First-principles data

## Ta2N in P-31m, Ag impurity, rich conditions defined by equilibrium with the elemental solids or by vacancy formation energies falling to zero, other intermetallic or compound phases disregarded
optB86b-vdW on r2SCAN geometries results
remark: not checked against measurements
equilibrium activation energy for diffusion by the interstitial mechanism, relative to its most stable site (Ta-rich limit): 5.49 eV
equilibrium activation energy for diffusion by the interstitial mechanism, relative to its most stable site (N-rich limit): 7.04 eV